Simulation summary

MACE-MPA-0 (machine-learned potential) predicts that the (100) surface of Zn2Ga2Al3 (C2/m) (22.8 Å film) has a surface energy of 0.69 J/m². DFT-PBEsol predicts that the (100) surface of In2SeS (P2/m) (18.5 Å film) has a surface energy of 0.69 J/m². DFT-r2SCAN predicts that the OsBa2H6 (111) surface (Fm-3m) (4.6 Å film) has a surface energy of 0.44 J/m². DFT-PBEsol predicts that the Ga3InCu (010) surface (P2_1/m) (3.9 Å film) has a surface energy of 0.79 J/m². SevenNet-0 (machine-learned potential) gives the NiPdCo6 (11-20) surface (P3m1) (5.0 Å film) a surface energy of 2.15 J/m². SevenNet-0 (machine-learned potential) predicts that the barite-type TlO4Cl (001) surface (3.7 Å film) has a surface energy of 0.07 J/m². SevenNet-l3i5 (machine-learned potential) predicts that the Sr3BaSb2O (100) surface (I4mm) (7.4 Å film) has a surface energy of 0.51 J/m². MACE-MPA-0 (machine-learned potential) predicts that the Zn2Au4YMg (11-20) surface (R-3m) (9.0 Å film) has a surface energy of 0.80 J/m².